Compound & Space group & Case & Theory & Result & expt. \\
\hline
alpha-PbO2-type manganese(II) fluoride & - & - & r²SCAN+U & highest magnetic moment on any atom 4.23 μ_B; μ$_{0M}$ 0.00 T; energy by which FM order is favored over the best competing order -18 meV per magnetic atom & MnF2 (rutile, P42/mnm): ordered moment = 5 μB (for Mn) \\
manganese disulfide (MnS$_{2}$) & I$\bar{4}$2d & (100) facet & r²SCAN+rVV10 & surface energy σ 0.25 J/m^2 & - \\
Sc$_{4}$CS$_{3}$ & C2/m & - & the RPA on formation and cohesion (on r²SCAN's orbitals) & formation energy E$_{f}$ at the RPA level -1.83 eV atom⁻¹; E$_{coh}$ (RPA) 5.72 eV atom⁻¹ & - \\
WMo$_{2}$Ni$_{3}$Si$_{3}$ & Pnma & - & r2SCAN & density 9.35 g/cm^3; energy relative to competing phases 39 meV/atom; atomization energy per atom 5.69 eV atom⁻¹; D(E$_{F}$) 0.46 per eV per atom & - \\
FeSb$_{3}$O$_{6}$ & P2$_{1}$/c & - & r²SCAN+U+rVV10 & highest magnetic moment on any atom 3.80 μ_B; μ$_{0M}$ 0.00 T; energy by which FM order is favored over the best competing order -213 meV per magnetic atom & - \\
HgNi5O6 & R-3m & - & r²SCAN+U & density 7.97 g/cm^3; energy relative to competing phases 20 meV/atom & - \\
CoFe2In3GaO10 & R3m & - & r²SCAN+U & E(lowest collinear) − E(spin spiral) 8.7 meV per magnetic atom; turn angle per unit length of the magnetic spiral 359 ° per nm; spin-spiral period 10 Å; spin-spiral turn angle between the closest neighbors that turn, measured from collinear alignment 60 deg & - \\
W$_{3}$Al$_{8}$ & C2/m & (10$\bar{1}$) facet & r2SCAN & surface energy σ 2.04 J/m^2 & - \\